{"compound": "TiNb2CN2", "space_group": "Imm2", "system": "(010) surface, 6.5 Å film", "method": "DFT-PBEsol", "work function [eV]": 3.15}
{"compound": "wurtzite MgSe", "space_group": "P63mc", "system": "(11-20) surface, 6.3 Å film", "method": "PBE+D3(BJ)", "ionization energy [eV]": 6.01}